| crystal | space group | case | functional | remark | result |
|---|---|---|---|---|---|
| A-type lanthanum oxide | - | missing O atom (VO), charge -1, spin 1/2, on the O site with 6 La at a mean 2.73 Å, about C3v symmetry, nucleus: La with 6 O at 2.37 to 2.85 Å, 3.72 Å from the atom with the most spin, mean of 3 alike | DD-PBE0 on HSE06 geometries | hardly checked against measurements for such a metal; this charge is never the stable one; the defect's images may have set the spin's place; the orbital term is left out, and may be large; the isotropic part lacks core polarization | isotropic hyperfine constant a_iso of ¹³⁹La 12.2 MHz; anisotropic ¹³⁹La hyperfine coupling constant b (A∥ = a + 2b) 6.14 MHz |
| the reaction Al(N(CH3)2)3Cl* → Al(N(CH3)2)2Cl* + N(CH3)2* on Al/Ni-terminated NiAl(110) | - | - | optB88-vdW//rev-vdW-DF2 | this method puts whole depositions too far uphill | ΔrE for separately adsorbed species -0.47 eV |
| m-zirconia | - | complex of interstitial H and interstitial H (H_i–H_i), charge +1, spin 1/2, about C1 symmetry, nucleus: Zr with 7 O at 2.04 to 2.32 Å, 4.0 Å from the atom with the most spin | HSE06 | hardly checked against measurements for such a metal; this charge is never the stable one; much of the isotropic part may be the PAW potential's error; the isotropic part is numerically unsure by about 3 MHz; the orbital term is left out, and may be large; the isotropic part lacks core polarization | ⁹¹Zr hyperfine interaction tensor eigenvalue closest to zero 4.86 MHz; intermediate-magnitude principal value of the ⁹¹Zr hyperfine tensor 5.75 MHz; zirconium-91 principal hyperfine coupling (largest in magnitude) 7.74 MHz |
| gaseous WH2F3 | - | name: trifluorodihydridotungsten | ωB97M-V//ωB97X-D3(BJ) | not checked against measurements | vertical IE 9.05 eV; adiabatic IE 8.68 eV; EA_v 0.88 eV |
| gas-phase reaction SnCl(NH2)3 → Sn(NH2)3 + Cl | - | - | a collision-limit estimate on CCSD(T)//PBE0-D3(BJ) | not checked against measurements | log10 of the upper limit to the high-pressure-limit rate constant (s⁻¹) at 200 °C -25.1; log10 of the upper limit to the high-pressure-limit rate constant (s⁻¹) at 300 °C -17.8; log10 of the upper limit to the high-pressure-limit rate constant (s⁻¹) at 400 °C -12.7 |
| Ge DB (three Ge back bonds) with the DB atom replaced by N near the Al2O3/Ge(001) interface | - | 0.5 Å inside the Ge from interface 2, where its bottom (001) surface meets Al2O3 | HSE06 | one site in one model; this method missed its lab check | ε(0/-1) − E_VBM, Ge 0.59 eV; ε(-1/-2) − E_VBM, Ge 0.66 eV |
| In-substituted Si3Ge (P-4m2, 0.694% of Si atoms replaced, dopant density 2.5×10²⁰ cm⁻³) | - | ordered alloy, periodic array of neutral dopants, site beside 2 Si and 2 Ge, at the undoped r2SCAN lattice, site symmetry mm2, no spin-orbit coupling | LAK on r2SCAN geometries | not checked against measurements; another form is close in energy, and other methods may prefer it | energy of the conduction valley at 0.33 of the way from Γ to Z relative to the band edge (undoped host) 0.156 eV; change on doping in the energy of the conduction valley at 0.33 of the way from Γ to Z relative to the band edge -0.003 eV |
| W_Ru in a-Ru80P20 | - | mean value over the sites sampled | r2SCAN | not checked against measurements; a learned potential made the glass | substitution energy relative to bulk W and bulk Ru -0.36 eV |
| rutile TiO2 with 2 Ti replaced by Al and 1 oxygen vacancy in a supercell of 16 formula units | - | (101) layer lattice-matched by strain to SnO2, lowest in energy of the arrangements tried, space group P1, parent rutile cell axes, single domain under constant strain at 0 K | LDA | the same calculation in r2SCAN+rVV10 missed its lab check; the rutile cell can't hold a distortion that may lower it; for one orientation of the dopants; r2SCAN+rVV10 missed a lab check of how strain shifts anatase's soft mode; undoped rutile TiO2 comes out much too soft | change in out-of-plane polarization from 0 to 1 MV/cm, for the softer sign of the field 7.60 μC cm⁻²; energy density ∫E dP on charging to 1 MV/cm in the softer of the two out-of-plane directions 3.91 J/cm³ |
| single Hf atom on S-deficient freestanding monolayer 1H-MoS2, two neighbouring S atoms removed from the top surface | - | in the ground-state configuration | r2SCAN+rVV10 | - | height above the mid-plane of the sheet 2.05 Å; Bader charge on the Hf atom 1.59 e; Hirshfeld magnetic moment of Hf 0.00 μ_B; total spin magnetic moment 0 μ_B; d_min(Hf–S) 2.44 Å; d_min(Hf–Mo) 2.62 Å |
| α-quartz SiO2 | P3221 | Os on Si's site, net spin 3 μB at charge -1 and 2 μB at charge -2, in a metastable form at charge -1 | HSE06 | - | trap level Et − Ev (-1/-2) 5.58 eV; trap depth Ec − Et (-1/-2) 2.24 eV |
| reaction AlH2(acac)* → AlH(acac)* + H* on Al-terminated θ-CuAl2(001) | - | acac: acetylacetonate | rev-vdW-DF2 | this method missed its lab check; the surface itself rearranges | activation energy (Ea) relative to the adsorbed reactant state 0.75 eV |